Computed values

1. CsCl-type TiFe, (110)-oriented surface, film thickness 10.3 Å: DFT (PBEsol) (remark: doubtful) average nearest-neighbor distance ⟨dNN⟩ 2.467 Å, height difference between the highest and lowest nuclei in the film 8.301 Å, closest atom–atom distance 2.378 Å
2. BaLa2HfO6 (space group P21/c), (001) surface, 4.4 Å film: DFT (PBEsol) average nearest-neighbor distance ⟨dNN⟩ 2.160 Å, height difference between the highest and lowest nuclei in the film 3.658 Å, closest atom–atom distance 2.107 Å